chalcopyrite zinc tin diphosphide
functional: r2SCAN0
elastic stiffness coefficient c33: 122 GPa
elastic stiffness coefficient c44: 59.7 GPa
elastic stiffness coefficient c66: 58.9 GPa